First-principles data

Al2Cu2NiIrTi2 (P-4m2), Cd_Cu center (site 1 of 2), site fraction 1/8
functional: GAM
electronic DOS in a window of about ±0.4 eV centered on the Fermi energy: 0.559 states/eV per atom

B19 RhMo
functional: PET-OMat-S (machine-learned potential)
volume: 14.7 Å³/atom

scandium bismuth telluride (Sc2BiTe) (R-3m)
functional: BEEF-vdW
remark: without LO-TO splitting
highest Γ-point phonon frequency: 187 cm-1

La2PoH4 (R-3m), Sb substituting for Po, 1 in 4
functional: HSE06
energy of substitution: 1.65 eV

Sc3SiC (Pm-3m), Sn substituting for Si, 1 in 7
functional: PBEsol
energy of substitution: -0.55 eV

francium potassium chromium oxide (FrK2CrO4) (I-42m), (100) face, d_slab = 12.7 Å
functional: r2SCAN
largest on-site spin moment: 0.831 μ_B

VCo2Si3 (R3m), Pt substituting for Co (next to 7 Si and 1 V), 1 in 8
functional: MS1
electronic DOS in a window of about ±0.4 eV centered on the Fermi energy: 0.326 states/eV per atom

cadmium zinc telluride (CdZn2Te3) (P3m1), v_Zn^{0} center (site 4 of 4), cell size N_atoms = 36
functional: r2SCAN
remark: doubtful: the moment doesn't fit the electron count, so bands are partly filled on this k-mesh
M_tot per cell: 0.936 μ_B
largest on-site spin moment: 0.102 μ_B

Nb4AlB (P4/mcc), (101) surface, 5.8 Å film
functional: HSE06
workfunction: 3.73 eV

Ga4PAs2Sb (Amm2), v_Ga^{0} center (next to 2 As and 2 Sb), 32-atom host supercell, chemical potentials taken from the elemental phases
functional: PBEsol
E_form: 1.60 eV

ordered Ba0.5Sr0.5, (10-10)-oriented film, thickness t ≈ 11 Å
functional: PBEsol+SOC
electronic DOS in a window of about ±0.2 eV centered on the Fermi energy: 1.755 states/eV per atom

HfPt9Zn2 (P4/mmm), neutral Pt vacancy (site 4 of 4), 24-atom cell, from the pure elements
functional: r2SCAN
E_form: 1.65 eV

Cd6S5Se (P2/m), Br_S center (site 3 of 3), site fraction 1/10
functional: MACE-MPA-0 (machine-learned potential)
energy of substitution: -0.58 eV

CsBrF (I4/mmm)
functional: r2SCAN+D4
volume: 30.5 Å³/atom

Zr2VCo3 intermetallic (R-3m)
functional: WC
electronic DOS in a window of about ±0.4 eV centered on the Fermi energy: 1.050 states/eV per atom

Zn12SiGe5O24 (P1)
functional: HSE06
electron effective mass: 0.34 m0